Calculated properties

compound & symmetry & method & C44 [GPa] & ν (Hill average) & longitudinal acoustic velocity (polycrystalline average) [km s⁻¹] & isotropic aggregate V$_S$ [km s⁻¹] & Debye temperature (elastic) [K] & lab value \\
\hline
ZnO & - & MACE-MPA-0+D3(BJ) (machine-learned potential) & 33.89 & 0.373 & 5.890 & 2.648 & 386.7 & C44 = 42 GPa (wurtzite), Poisson's ratio = 0.348 (ceramic, 298 K, 1.8% porosity), longitudinal speed of sound = 6350 m/s, transverse speed of sound = 2.84 km/s (293 K), Debye temperature = 415.8 K (wurtzite, single crystal, 293 K, from elastic constants, ultrasonic pulse) \\
TiTaC$_2$ & P4/mmm & SevenNet-l3i5 (machine-learned potential) & 150.6 & 0.233 & 7.469 & 4.405 & 658.2 & - \\